Formula	Space group	Case	Method	Result
PdAu	-	(11-20) film, about 8 Å thick, with Cu for the outermost Au	DFT-LDA	work function 5.1 eV
ordered In0.5Ga0.5Sb0.5As0.5	R3m	-	PBE+D3(BJ)	density of states at the Fermi level 0.103 states/eV per atom